Compound	Symmetry	Method	CBM effective mass [m_0]
CsRbSrF4	I4mm	DFT-r2SCAN	0.52
monoclinic C7H5F2NO	P21	r2SCAN+rVV10	4.00
triclinic C14H15IO4S	P-1	r2SCAN+rVV10	5.40
monoclinic BaMgMnF7	P21/c	r2SCAN+U	12.00
orthorhombic Rb2NiCrS4	Fddd	r2SCAN+rVV10	5.10
trigonal ordered W0.75Mo0.25TeSe	P3m1	r2SCAN+rVV10	0.71
monoclinic TlTaOBr4	C2	r2SCAN+rVV10	0.85
cubic TaIrSi	F-43m	DFT-r2SCAN	0.28